We ran HSE06 on interstitial hydrogen near the interface between SiO2 and Si(111) (on the a-SiO2 side, 1.2 Å from interface 2, bonds: 1 O at charge +1, 1 Si at charge -1) (remark: one site in one model; this method missed its lab check) and found that its thermodynamic transition level ε(+1/-1) relative to the Si valence band maximum is 0.73 eV, its Ec − E(+1/-1), Si is 0.39 eV, its +1/-1 trap level above the valence band edge of amorphous SiO2 is 4.37 eV and its trap depth below the conduction band of amorphous SiO2, +1/-1 transition is 3.11 eV.